crystal, space group, theory, "relative coherence contribution to the lattice thermal conductivity at 300 K (BTE, r2SCAN) [%]", r2SCAN direction-averaged lattice thermal conductivity κL at 300 K [W/mK], r2SCAN Boltzmann-transport lattice thermal conductivity anisotropy (highest/lowest direction) at 300 K, minimum principal component of κph(300 K) from the BTE at the r²SCAN level [W/mK], "mean relative phonon linewidth at 300 K (BTE, r2SCAN) [%]"
KLiTe, P4/nmm, Boltzmann equation in r2SCAN, 3, 2.36, 1.93, 1.45, 2.1